Al<sub>3</sub>Zn(110) slab (P4/mmm), 6.0 Å thin film / HSE06 / density of states within about 0.2 eV of the Fermi energy 0.431 states/eV per atom
Ta<sub>3</sub>C<sub>2</sub>(10-11) slab (R-3c), 4.5 Å thin film / PBEsol / density of states within about 0.2 eV of the Fermi energy 0.603 states/eV per atom
Ga<sub>2</sub>PdSr (R-3m) / PBEsol / density of states within about 0.2 eV of the Fermi energy 0.784 states/eV per atom / ⟨v<sub>F</sub>⟩ 4.621 10⁵ m/s
TaW2Mo (P4mm), (110) surface, 9.0 Å film / HSE12s / density of states within about 0.2 eV of the Fermi energy 0.553 states/eV per atom
Nb<sub>5</sub>Se<sub>4</sub>(101) slab (I4/m), 6.4 Å thin film / SG4 / density of states within about 0.2 eV of the Fermi energy 0.588 states/eV per atom
SnAuBa(11-20) slab (P-6m2), 4.9 Å thin film / PBEsol (remark: doubtful) / density of states within about 0.2 eV of the Fermi energy 0.486 states/eV per atom
W<sub>2</sub>VCN<sub>2</sub>(11-20) slab (P-6m2), 7.1 Å thin film / optB88-vdW / density of states within about 0.2 eV of the Fermi energy 0.524 states/eV per atom
Au<sub>3</sub>Mn (I4/mmm) / HSE06 / density of states within about 0.2 eV of the Fermi energy 0.287 states/eV per atom / near-E<sub>F</sub> spin polarization -16.98 % / largest single-site spin moment (m<sub>max</sub>) 4.518 μ_B
GaZnFe<sub>4</sub> (C2/m) / HISS / density of states within about 0.2 eV of the Fermi energy 0.230 states/eV per atom / near-E<sub>F</sub> spin polarization -2.92 % / largest single-site spin moment (m<sub>max</sub>) 2.887 μ_B
Sn<sub>2</sub>Cu(311) slab (Fm-3m), 9.6 Å thin film / r²SCAN+SOC / density of states within about 0.2 eV of the Fermi energy 0.412 states/eV per atom
Ni<sub>5</sub>Mo(10-10) slab (P-62m), 11.3 Å thin film / PBEsol / density of states within about 0.2 eV of the Fermi energy 1.192 states/eV per atom
Hf<sub>4</sub>C<sub>2</sub>AsSe(11-20) slab (P-6m2), 8.5 Å thin film / r2SCAN / density of states within about 0.2 eV of the Fermi energy 0.436 states/eV per atom
Pd<sub>2</sub>AsTe, thin (11-20)-oriented layer, thickness of about 8 Å, with substitution of the outermost Te by Se / HSE12s (remark: doubtful) / density of states within about 0.2 eV of the Fermi energy 0.328 states/eV per atom
Mo2CoB2, (100) film, about 11 Å thick, with Fe for the outermost Co / PBEsol / density of states within about 0.2 eV of the Fermi energy 0.652 states/eV per atom / near-E<sub>F</sub> spin polarization -6.59 % / largest single-site spin moment (m<sub>max</sub>) 2.294 μ_B
Ir<sub>5</sub>Ta(010) slab (Cmmm), 11.6 Å thin film / HSE03 / density of states within about 0.2 eV of the Fermi energy 0.730 states/eV per atom
tetragonal CaScTaIr2 (100) (I-4m2), 4.3 Å film / MS-B86bl / density of states within about 0.2 eV of the Fermi energy 1.047 states/eV per atom
CaCo2SiP (I4mm), (100) surface, 5.7 Å film / v2-sregTM / density of states within about 0.2 eV of the Fermi energy 0.650 states/eV per atom
titanium(II) telluride (P4/nmm), two-dimensional (2D) nanosheet, layer count 1 / rVV10 / density of states within about 0.2 eV of the Fermi energy 0.983 states/eV per atom
RhPtLaGe<sub>2</sub>(100) slab (P4/nmm), 4.3 Å thin film / HSE06 (remark: doubtful) / density of states within about 0.2 eV of the Fermi energy 0.594 states/eV per atom
Sr2Zn3 (Cmce), (110) surface, 5.0 Å film / LDA / density of states within about 0.2 eV of the Fermi energy 0.779 states/eV per atom
V10Mn (C2/m), (100) surface, 13.7 Å film / PBEsol / density of states within about 0.2 eV of the Fermi energy 1.359 states/eV per atom
Y3ZnAl2 (P-3m1), (10-10) surface, 4.4 Å film / r2SCAN / density of states within about 0.2 eV of the Fermi energy 0.799 states/eV per atom
ZnBa<sub>2</sub>(110) slab (I4/mmm), 8.6 Å thin film / HSE06 / density of states within about 0.2 eV of the Fermi energy 0.889 states/eV per atom
dhcp FeH (P63/mmc) / HISS (remark: doubtful: the run may have ended in a false, metastable or unconverged electronic or spin state) / density of states within about 0.2 eV of the Fermi energy 0.161 states/eV per atom / near-E<sub>F</sub> spin polarization -52.21 % / largest single-site spin moment (m<sub>max</sub>) 2.941 μ_B